Computed values

We ran optPBE-vdW on Co4Pd4PtNi4 [I4/m, No. 87] (remark: doubtful: it includes the strain energy of another functional's geometry) and found that its energy of mixing from Co4Pt5Ni4 and Co4Pd5Ni4 in the I4/m structure is 9.931 meV/atom.